* In5Cl3I2 (010) surface (C2/m), 9.5 Å film: PET-OMat-S (machine-learned potential) surface energy per unit area 0.07 J/m2
* BaSr3Pt4Te4 (C2/m): PET-MAD-S 1.6+D3(BJ) (machine-learned potential) B_0 67 GPa
* Zr2Ni7 (001) surface (C2/m), 11.9 Å film: PBEsol average DOS within approximately ±0.2 eV of the Fermi level 1.115 states/eV per atom
* Gd2AgZn (P4/mmm), (110) surface, 5.1 Å film: HSE06 calculated bandgap energy 0.00 eV
* TaS5 (P2_1/m): rVV10 E_f -0.59 eV atom⁻¹
* WMoSSe3 (P2_1/m), 2D form, 1 layer: r2SCAN+D3(BJ)-ATM (remark: doubtful) ionization potential 5.73 eV
* Ge3Si2C (I-4m2): PBEsol E_f 0.38 eV atom⁻¹
* Ba2RhNi2 (10-10) surface (R-3m), 3.7 Å film: PBEsol (remark: doubtful: a label or description may not fit the structure that was computed) separation of the film's two opposite outermost atomic planes 5.715 Å
* Zn8SSe7 (P1), V_Zn^{0} defect (site 4 of 6), 32-atom cell, from the pure elements: LDA (remark: doubtful: it includes the strain energy of another functional's geometry) defect formation energy 3.44 eV
* YbPdZn (001) surface (Pnma), 15.6 Å film: r²SCAN calculated bandgap energy 0.00 eV
* NaCl-type MgSe, Sn_Se defect, 1 in 27: HLE17 total spin magnetic moment of the cell 1.988 Bohr magnetons, largest local spin magnetic moment μ_spin 0.666 Bohr magnetons
* Sn3S3Se2Te (Cm): LDA (remark: doubtful: it includes the strain energy of another functional's geometry) E_f -0.32 eV atom⁻¹
* Rh2Ni3, (0001) film, about 10 Å thick ({111} on the underlying cubic axes): HSE06 net magnetic moment μ 0.77 μB per atom
* GaAl2N3, thin film exposing the (010) face, about 14 Å thick ({110} on the underlying cubic axes), with Sc for the outermost Al: PBEsol E_vac − E_CBM 2.12 eV
* Au3Al2 (R-3m), neutral Au vacancy (12-fold site), 35-atom cell, Au-rich: MACE-MPA-0 (machine-learned potential) defect formation energy 0.79 eV
* CsNiCl3-type RbCoCl3 (11-20) surface, 13.8 Å film: PBEsol surface energy per unit area 0.16 J/m2
* Rh3BSn (I4/mcm): r2SCAN-L (remark: doubtful: it includes the strain energy of another functional's geometry) E_f -0.40 eV atom⁻¹
* Tl4SiS4 (Cc): HSE06 calculated largest eigenvalue gap in the neighborhood of the Fermi level 2.654 eV, calculated electronic gap between occupied and empty levels 2.654 eV [lab value: Tl4SiS4 (phase not stated): band gap 2.2 eV]
* Sc5AlN6 (010) surface (Cmmm), 13.2 Å film: vdW-DF3-opt2 (remark: doubtful: it includes the strain energy of another functional's geometry) surface energy per unit area 1.37 J/m2
* Y6LaSbO12 (R-3): optB86b-vdW (remark: doubtful: it includes the strain energy of another functional's geometry) energy of mixing ΔE_mix (reference states: Y3SbO6 and Y3LaO6, both in space group R-3) 8.040 meV atom⁻¹
* WCo4NiSi9 (R3m), V_Co^{0} defect (site 1 of 4), 45-atom cell, from the pure elements: PBEsol defect formation energy 2.69 eV
* HfS3 (P2_1/m), I_S defect (site 3 of 3), 1 in 24: HSE06+D3(BJ) calculated electronic gap between occupied and empty levels 0.000 eV
* CaMg5Sn6 (010) surface (C2/m), 21.5 Å film: r²SCAN average nearest-neighbor distance ⟨d_NN⟩ 3.108 Å, separation of the film's two opposite outermost atomic planes 19.35 Å, smallest interatomic separation 3.055 Å
* A15 Nb3Ir, vanadium atom occupying an Ir lattice site, 1 in 8: PBEsol average DOS within approximately ±0.4 eV of the Fermi level 0.779 states/eV per atom